Computed values

H/OH-functionalized (111) diamond (H:OH = 2:1, ε = −3%)
functional: PBEsol
E_grafting: 0.310 eV per site

As, F and Sb on +3%-strained Ge(111) at one-third monolayer each
functional: VASP (PBE)
E_grafting: -0.306 eV per site

SH/Si(111)
functional: PBEsol
E_grafting: -0.485 eV per site

As, H and P on +0.7%-strained Si(111) at one-third monolayer each
functional: PBEsol
E_grafting: -0.0978 eV per site

1:1:1 As/CH3/Sb-terminated Si(111) surface (ε = +1.4%)
functional: PBEsol
E_grafting: -0.312 eV per site

(111) face of diamond strained by −2% with two-thirds of its sites occupied by nitrogen and one-third by hydrogen
functional: PBEsol
E_grafting: 0.382 eV per site

−0.5%-strained 3C-SiC(111) with 66.7% H and 33.3% N coverage on its C face
functional: PBEsol
E_grafting: -0.451 eV per site

+2% strained 3C-SiC(111) with a mixed 2:1 N/CH3 termination on its C face
functional: VASP (PBE)
E_grafting: -0.319 eV per site
ionisation energy: 4.95 eV
electron affinity (E_vac − E_C): 3.72 eV

−1%-strained cubic SiC(111) with its carbon face terminated by equal fractions of CN, fluorine and phosphorus
functional: PBEsol
E_grafting: 0.595 eV per site

mixed CF3/Sb-terminated Ge(111) (CF3:Sb = 2:1)
functional: VASP (PBE)
E_grafting: 0.324 eV per site

C-polar (111) surface of zinc-blende SiC at −2.5% applied strain with CN at two-thirds of the sites and phosphorus at the rest
functional: PBEsol
E_grafting: 0.391 eV per site

Ge(111) terminated with 2/3 ML CH3 and 1/3 ML CN under +1% strain
functional: PBEsol
E_grafting: 0.237 eV per site

OH on Si(111) at −1% strain
functional: VASP (PBE)
E_grafting: -0.518 eV per site
ionisation energy: 4.28 eV

CN/Si(111)
functional: PBEsol
E_grafting: 0.0920 eV per site

−0.5% strained 3C-SiC(111) with a mixed 2:1 H/OLi termination on its Si face
functional: PBEsol
E_grafting: -0.597 eV per site

Si-polar (111) surface of zinc-blende SiC with CN at two-thirds of the sites and iodine at the rest
functional: PBEsol
E_grafting: 0.325 eV per site

+2%-strained 3C-SiC(111) with 66.7% H and 33.3% F coverage on its C face
functional: PBEsol
E_grafting: 0.482 eV per site

Br/CN/OH-terminated Si(111) (1:1:1)
functional: VASP (PBE)
E_grafting: -0.413 eV per site
ionisation energy: 6.45 eV
electron affinity (E_vac − E_C): 5.87 eV

CN-terminated Si-face 3C-SiC(111) under −0.5% strain
functional: our DFT code (LDA)
E_grafting: 0.212 eV per site
ionisation energy: 10.8 eV
electron affinity (E_vac − E_C): 9.50 eV

Ge(111) terminated with 2/3 ML CH3 and 1/3 ML SiH3 under +0.5% strain
functional: PBEsol
E_grafting: 0.264 eV per site

(111)-oriented germanium with a mixed monolayer (⅓ H, ⅔ CH3) under an applied strain of +0.5%
functional: VASP (PBE)
E_grafting: 0.323 eV per site

⅔ I + ⅓ OCH3 on Si(111) at −1.5% strain
functional: our DFT code (LDA)
E_grafting: -0.657 eV per site
ionisation energy: 4.62 eV
electron affinity (E_vac − E_C): 4.28 eV

1:1:1 Br/H/SiH3-terminated Si(111) surface (ε = +0.7%)
functional: VASP (PBE)
E_grafting: -0.242 eV per site
ionisation energy: 4.94 eV
electron affinity (E_vac − E_C): 4.41 eV

Br on the Si face of 3C-SiC(111) at −1.03% strain
functional: PBEsol
E_grafting: 0.272 eV per site

2:1 mixed CN/CCH monolayer on the carbon face of cubic (3C) SiC(111) at a strain of −1%
functional: PBEsol
E_grafting: 0.693 eV per site

⅔ CN + ⅓ CH3 on the C face of 3C-SiC(111) at +0.8% strain
functional: PBEsol
E_grafting: 0.783 eV per site

⅓ CF3 + ⅓ H + ⅓ N on diamond (111) at −2.5% strain
functional: our DFT code (LDA)
E_grafting: 0.568 eV per site
ionisation energy: 5.88 eV
electron affinity (E_vac − E_C): 1.74 eV

Si(111) terminated with 2/3 ML CH3 and 1/3 ML SiH3 under −2.5% strain
functional: our DFT code (LDA)
E_grafting: 0.148 eV per site
ionisation energy: 4.08 eV

2:1 mixed CN/CH3 monolayer on the silicon face of cubic (3C) SiC(111) at a strain of −0.5%
functional: our DFT code (LDA)
E_grafting: 0.161 eV per site
ionisation energy: 9.13 eV
electron affinity (E_vac − E_C): 7.85 eV